Simulation summary

When the polar Pca2₁ phase of HfO2 with 12.5 cat.% Ce (in-plane lattice fixed to the polar phase's (111) plane at +2% biaxial strain, most stable orientation of this phase, one Hf28Ce4O64 special quasirandom structure) is calculated with r²SCAN (remark: not checked against measurements), the energy referenced to the polar Pca21 film is 0.0 meV per formula unit.